Computed values

With optB88-vdW, we obtain for a silver dopant on a platinum site (next to 8 Al, 1 Cu, 4 Ni and 1 Pt) in monoclinic intermetallic Pt$_2$Ni$_3$CuAl$_6$ [#8] (site fraction 1/6) a density of states within about 0.4 eV of the Fermi level of 0.289 states/eV per atom. With r²SCAN, we obtain for neutral antisite platinum on the palladium sublattice in orthorhombic intermetallic FePtPdNi$_5$ [#47] (periodic cell with 32 atoms) a density of states within about 0.4 eV of the Fermi level of 0.887 states/eV per atom, a spin polarisation near the Fermi level of -64.82 %, a net spin moment of the cell of 30.94 μB and a largest spin moment on one atom of 3.274 μB. Calculations on PtCuAl4 [C2/m] with mBEEF (remark: doubtful) yield a density of states within about 0.4 eV of the Fermi level of 0.311 states/eV per atom. With HSE06, we obtain for hexagonal titanium iridium silicide (TiIrSi) [#187] a density of states within about 0.4 eV of the Fermi level of 0.507 states/eV per atom, a shear modulus (Hill average) of 96.10 GPa, a Young's modulus (Hill average) of 253.6 GPa, an elastic constant C11 of 435.4 GPa, an elastic constant C12 of 254.9 GPa and an elastic constant C13 of 101.2 GPa.